We ran HSE06 on the phosphorus–vacancy complex (P_Si–v_N) in beta-Si₃N₄ (charge -1, spin 1/2, on the N site with 3 Si at a mean 1.74 Å, about C1 symmetry) (remark: this charge is never the stable one) and found that its net spin on all the N atoms is 0.29 electrons, its net spin on all the P atoms is 0.22 electrons and its net spin on all the Si atoms is 0.49 electrons.
We ran transition-state theory on RPBE with r2SCAN+rVV10's prefactor on Zn adatom on Zn(1 ML)/Cu(111), pseudomorphic (remark: not checked against measurements; the added element's arrangement is assumed; only a scale, as the barrier is under 3 kT) and found that its rate per path of hopping in the easiest direction (25 °C) is 1.1e+12 s⁻¹, its rate per path of hopping in the easiest direction (100 °C) is 1.1e+12 s⁻¹, its rate per path of hopping in the easiest direction (250 °C) is 1.1e+12 s⁻¹ and its rate per path of hopping in the easiest direction (400 °C) is 1.2e+12 s⁻¹.
When gaseous Si(OEt)2⁺ (doublet, cation of: diethoxosilicon) is calculated with ωB97X-D3(BJ), the zero-point energy is 3.890 eV.
We ran harmonic transition-state theory on rev-vdW-DF2 on BBB* → B2* + B* on the Si-terminated TaSi₂(101̄2) surface (remark: this method missed its lab check on barriers; the surface itself rearranges; the saddle has no imaginary mode on a rigid slab) and found that its log10 of the forward rate constant in s⁻¹ (200 °C) is 8.7, its log10 of the forward rate constant in s⁻¹ (300 °C) is 9.4 and its log10 of the forward rate constant in s⁻¹ (400 °C) is 9.9.
When fluorine substituting for oxygen in amorphous In₂O₃ (at an O site originally bonded to In at 2.12 Å, In at 2.13 Å, In at 2.26 Å, In at 2.36 Å) is calculated with HISS (remark: a learned potential made the glass; not checked against measurements; one site in one model), the reaction energy of filling the O vacancy (negative if favourable) (from ½F2, charge 0 when empty and +1 when filled, Fermi level at the conduction band minimum) is -4.79 eV and the reaction energy of filling the O vacancy (negative if favourable) (from ½F2, charge +2 when empty and +1 when filled, Fermi level at the conduction band minimum) is -4.99 eV.
When the gas-phase dissociative electron attachment e⁻ + SiPh → Si + Ph⁻ is calculated with B2GP-PLYP-D3(BJ)//ωB97X-D3(BJ) (remark: not checked against measurements), the thermochemical threshold energy at 0 K is 2.54 eV.
We ran r2SCAN+rVV10 on layered hexagonal GaN alloyed with Sc (12.5% of the cation sublattice), flat layers imposed (stress-free, one quasi-random Ga42Sc6N48 cell) and found that its effective coordination number of Ga is 3.7, its mean bond length of Ga is 1.960 Å, its effective coordination number of Sc is 4.6, its mean bond length of Sc is 2.108 Å, its effective coordination number of N is 3.8 and its mean bond length of N is 1.976 Å.
When a free-standing (0001) film of 6 cation layers cut from α (corundum, R-3c) Ga2O3 (indexed on a 5.0 × 5.0 × 13.4 Å cell, with 2 H2O taken up on each face per 22 Å² cell) is calculated with PBEsol on r2SCAN+rVV10 geometries (remark: not checked against measurements), the energy relative to the bulk β (C2/m) phase and free H2O at 0 K is -96.0 meV per cation and the energy of the crystal that it was cut from relative to the bulk β (C2/m) phase is 24.7 meV per cation.
When Ti(OiPr)4 adsorbed on amorphous HfO2 with 6.7 OH per nm² (coverage 0.42 per nm², intact) is calculated with r2SCAN+rVV10 (remark: not checked against measurements; one small patch, and a learned potential made the glass), the adsorption energy (negative if bound) is -2.56 eV.
We ran scalar-relativistic MP2 on a two-atom system of uncharged P and Fe in free space (lowest electronic state found, head-on collision, by centre-of-mass energy) (remark: not checked against measurements; far from CCSD(T), as second order isn't enough) and found that its distance of closest approach (at 10 eV) is 1.316 Å and its distance of closest approach (at 30 eV) is 1.109 Å.
When randomly placed O atoms on N sites in HfN (space group Fm-3m) (12.0 per 100 lattice sites, or 24% of the N sites) is calculated with PBEsol, the shortest distance from O to the nearest O is 2.96 Å, the shortest distance from O to the nearest N is 2.98 Å, the shortest distance from O to the nearest Hf is 2.20 Å, the shortest distance from N to the nearest N is 3.11 Å, the shortest distance from N to the nearest Hf is 2.14 Å and the shortest distance from Hf to the nearest Hf is 2.96 Å.
We ran r2SCAN + spin-orbit coupling on orthorhombic La₄C₂Cl₅ (space group Immm, #71) (r2SCAN structure, axes a < b < c) (remark: without dispersion, so weakly bound layers or chains may lie too far apart) and found that its ballistic conductance per area (across the (111) plane) is 0.188 ×10¹⁵ S/m².